{"compound": "ordered Cs0.25Rb0.25Li0.5Br0.75Cl0.25", "space_group": "Amm2", "method": "WC", "remark": "doubtful: it includes the strain energy of another functional's geometry", "mixing enthalpy with respect to Amm2 CsRbLi2Br4 and Amm2 CsRbLi2Cl4 [meV atom⁻¹]": 8.029}